orthorhombic hafnium oxide [Pca21, No. 29], (V_{O}–V_{O}) defect complex, charge -1, spin 1/2, on the O site with 4 Hf at a mean 2.18 Å and the O site with 4 Hf at a mean 2.18 Å, about C1 symmetry, nucleus: Hf with 7 O at 2.03 to 2.26 Å, 3.48 Å from the atom with the most spin by DD-PBE0 on HSE06 geometries (remark: this charge is never the stable one; the electron may be partly the host's own) => net unpaired spin inside the atomic Voronoi polyhedron 0.011 electrons
amorphous hydrogenated silicon carbide (a-SiC:H) containing 42 at.% hydrogen (Si40C44H60 model), reaction Si-H + H2O → Si-OH + H2 of one molecule with one Si-H bond, mean value for 3 representative bonds by rev-vdW-DF2 on r²SCAN+rVV10 geometries (remark: the same calculation in r2SCAN+rVV10 missed its lab check on reaction energies; the glass is a bond-switching model) => reaction energy ΔE (from the isolated molecule and bare glass, byproduct released as gas, negative if favorable) -0.68 eV
graphene with an adsorbed Mg_3 cluster, lowest-energy structure lying parallel to the surface by r²SCAN+rVV10 => shortest Mg-Mg bond length in the cluster 3.02 angstrom, closest contact with a surface C atom 2.79 angstrom, ms of the cluster (Hirshfeld, net) 0.9 μB, cluster/support interaction energy with the isolated cluster kept at its adsorbed geometry (positive for attraction) 0.83 eV
pristine C54 TiSi2(001), surface Si atom (bonded to 2 Si and 4 Ti, and to Ga of the adsorbate; 0.1 Å below the adsorbate-free surface's top heavy atom) beside intact adsorbed GaMe3, adsorbate coverage of 0.64 per nm² by r²SCAN on r²SCAN+rVV10 geometries (remark: the thin slab distorts; the surface is metastable, as it has a lower form; at best metastable, as a reacted form is lower) => atoms-in-molecules (AIM) charge on Si in the ground state -0.67 e, Q_Bader of Si (final state, incl. core-hole charge) -1.22 e
amorphous In-Ga-O with In:Ga = 3:1, O atom (bonded to 3 In and 1 Ga at 2.10 to 2.27 Å), quenched, defect-free, sample ID 1 by LAK on r²SCAN geometries (remark: such values missed their lab check; a learned potential made the glass) => nuclear quadrupole coupling constant C_Q of ¹⁷O 1.95 MHz
α-quartz silica, (Al_{Si}–V_{O}) defect complex, C1 geometry, q = +1 by PBEsol at r²SCAN's lattice => mean separation of the defect's aluminum atom from 3 neighbouring oxygen atoms 1.686 angstrom
the reaction CH3CHO* → CH3CO* + H* on Si-terminated CoSi2(111) by harmonic transition-state theory on RPBE//rev-vdW-DF2 => log₁₀ of the forward rate constant kf (s⁻¹) at 200 °C 7.2, log₁₀ of the forward rate constant kf (s⁻¹) at 300 °C 8.3, log₁₀ of the forward rate constant kf (s⁻¹) at 400 °C 9.0, log10 of the backward rate constant in site⁻¹ s⁻¹ at 300 °C and unit coverages 4.5, log10 of the fraction of gas-phase collisions with the surface that lead to reaction at 300 °C -8.9
product complex (PC) of MoOF4(g) + Si(NH2)3(g) → MoOF3(g) + SiF(NH2)3(g), doublet; second reactant: a molecular model of a K centre, which is a threefold Si with an unpaired electron; surface modeled: silicon nitride by ωB97M-V//ωB97X-D3(BJ) (remark: not checked against measurements) => H − H(separated reactants) at 298 K -444.3 kJ/mol
bare cubic TaN(100), distorted, reaction HfI4 → HfI3* + I*, in-plane cell area 1.54 nm² by rev-vdW-DF2//r²SCAN+rVV10 (remark: r2SCAN+rVV10 missed its lab check on barriers; its electronic state is in doubt; the ideal slab's distortion is peculiar to this cell) => Ea from the adsorbed state 0.70 eV
amorphous form of InGaZnO4, O atom (bonded to 2 In and 1 Ga; 3.69 Å from the defect) at interstitial H (charge +1; as a hydroxyl; nearest metals Ga at 2.5 Å, Zn at 2.5 Å, Zn at 2.7 Å, Ga at 2.7 Å and Ga at 2.8 Å) by LAK on r²SCAN geometries (remark: such values missed their lab check; a learned potential made the glass; includes a lasting rearrangement of the glass) => nuclear quadrupole coupling constant C_Q of ¹⁷O 3.74 MHz
bare (0001) face of ruthenium, reaction [C6H17N2Si]* + HfCpCl3 → Cl* + [C6H17N2Si]Hf(C5H5)Cl2* (HfCpCl3 = trichloro(cyclopentadienyl)hafnium) at a full inhibitor layer of bis(dimethylamino)dimethylsilane (bound by SiMe2(NMe2)2 → SiC6H17N2* + ½ H2; 1.9 per nm²), 1.57 nm² supercell, gas pressure 10 Pa by transition-state theory on r²SCAN+rVV10 (remark: not checked against measurements; from a constrained structure, not a true saddle; with estimated vibrations) => log10 A (s⁻¹), reaction from the adsorbed state, 250 °C 12.0, log10 of the first-order rate constant for reaction of the adsorbed species, in s⁻¹, at 250 °C 1.7
amorphous Ga-Zn-O with Ga:Zn = 2:1, O atom (neighbours Ga at 1.81 Å (which has 4 O), Ga at 1.84 Å (4 O), Zn at 2.04 Å (4 O)), quenched, defect-free, sample ID 1 by HSE06 ΔSCF on r²SCAN geometries (remark: not checked against measurements; a learned potential made the glass) => O 1s chemical shift in binding energy, referenced to the average of all O sites in the defect-free film 0.10 eV
Co at the coincidence interface of Cu(111) with Si-terminated 3C-SiC(111), one solute atom per 0.72 nm², matched at 13:9 surface cells, rotated by 13.9°, SiC strained by -1.4% and -1.4% by RPBE (remark: not checked against measurements; an idealized interface, with no sites tried inside the SiC) => minimum segregation energy over all sites, relative to a substitutional site in bulk Cu (negative if bound) -0.40 eV
hydroxylated anatase TiO2 (001) facet with 4.7 singly coordinated OH groups per nm², C atom (in C9H21O3Ti; bonded to H, O and 2 C; one of 3 alike) of the adsorbed product of the step O-H* + Ti(OiPr)4 → O-Ti(OiPr)3* + iPrOH, adsorbate coverage of 0.78 per nm² by r²SCAN ΔSCF on r²SCAN+rVV10 geometries (remark: its lab check passed, but had no case like this; the real surface's full reconstruction is left out; the product may have lower forms) => carbon 1s ionisation energy referred to the adsorbate-free surface's vacuum level after calibration against a single measured line 291.31 eV
cubic Mo3Al [Pm-3n, No. 223], off-center F on the Mo site by RPBE (remark: not checked against measurements) => E_f − E_f,min for F sites, Mo-rich limit bounded by zero native defect formation energy 0.76 eV, E_f − E_f,min for F sites, Al-rich limit bounded by zero native defect formation energy 0.00 eV, E_f − E_f,min for F sites at mid-range chemical potentials 0.00 eV
C interstitial within a freestanding 1T-PtSe2 monolayer by r²SCAN+rVV10 (remark: the same atoms are lower as another defect; such values missed their lab check) => donor level (+/0) above Ev 0.34 eV, donor level (+/0) below Ec 1.23 eV, defect level ε(+1/0) with respect to the vacuum level -5.61 eV, acceptor level (0/-) above Ev 1.37 eV, acceptor level (0/-) below Ec 0.20 eV, defect level ε(0/-1) with respect to the vacuum level -4.58 eV
the reaction star-C4* → CCC* + C* on Ni/Si-terminated NiSi(111), star-C4: three bare carbon atoms around a fourth by rev-vdW-DF2 (remark: not checked against measurements; the surface itself rearranges) => reaction energy with each species adsorbed separately -0.83 eV
Ni(acac) adsorbed on Al/Ni-terminated NiAl(110) precovered with 6.4 O per nm², 0.94 nm² cell, acac: acetylacetonate by r²SCAN+rVV10//rev-vdW-DF2 (remark: the same calculation in rev-vdW-DF2 missed its lab check on clean surfaces; the surface itself rearranges; the search may have missed a lower arrangement of the layer) => energy of formation from Ni(s), CH4(g), H2O(g) and H2(g) 4.96 eV, coverage-induced change in adsorption energy from the clean surface (positive if weaker) -0.24 eV
the gas-phase reaction Zn(vinyl)2 → Zn(vinyl) + vinyl by PBE0-D3(BJ) (remark: not checked against measurements) => DH_298 (bond dissociation enthalpy) 328.3 kJ/mol, molar reaction entropy Δ_rS_m at 298 K and 1 bar 169 J/(mol K)
Cl + Mn system (two neutral atoms in free space), lowest-energy state found, with respect to the isolated atoms by scalar-relativistic Hartree-Fock (remark: not checked against measurements) => pair potential V(r) at r = 0.2 Å 8150.8 eV, pair potential V(r) at r = 0.25 Å 5166.0 eV, pair potential V(r) at r = 0.3 Å 3382.1 eV, pair potential V(r) at r = 0.35 Å 2304.8 eV, pair potential V(r) at r = 0.4 Å 1614.4 eV, pair potential V(r) at r = 0.45 Å 1160.2 eV
Mo(110) surface, no adsorbates or surface termination groups, reaction GaMe3 → GaMe2* + Me* (dissociative adsorption), in-plane supercell area 1.12 nm² by r²SCAN+rVV10 => R(Ga-C) in the transition-state geometry, bond broken 2.21 angstrom, lower bound on ν‡ (imaginary mode, absolute value) 47 1/cm
bare (110) face of tungsten, reaction MoO2Cl2 → MoO2Cl* + Cl* at a full inhibitor layer of bis(dimethylamino)dimethylsilane (bound by SiMe2(NMe2)2 → SiC4H12N* + C2H6N*; 1.3 per nm²), 1.48 nm² supercell, gas pressure 10 Pa by transition-state theory on optB88-vdW//r²SCAN+rVV10 (remark: not checked against measurements; an upper limit; other bonds change too; with estimated vibrations) => base-10 logarithm of the per-site net rate in s⁻¹ at 250 °C, assuming no competing reactions 4.2, base-10 logarithm of the per-site net rate in s⁻¹ at 400 °C, assuming no competing reactions 4.2, base-10 logarithm of the per-site net rate in s⁻¹ at 550 °C, assuming no competing reactions 4.1
diamond cubic Si [Fd-3m], Ge on Si's site next to Zn on Si's site, charge +1, spin 3/2, about C3v symmetry, nucleus: Si with 4 Si at 2.36 Å, 5.92 Å from the atom with the most spin, mean of 3 alike by DD-PBE0 on HSE06 geometries (remark: the ground state is unsure; probably depends on the cell's size; sensitive to the k-mesh; the isotropic part lacks core polarization) => Fermi-contact hyperfine coupling a for silicon-29 -2.47 MHz, anisotropic ²⁹Si hyperfine constant b (A∥ = a + 2b) -1.50 MHz
the gas-phase dissociative electron attachment e⁻ + TaO(OMe)2 → Ta(OMe)2⁻ + O by r²SCAN-D4//ωB97X-D3(BJ) (remark: not checked against measurements; a ground state's spin is unsure) => 0 K thermochemical threshold energy 7.74 eV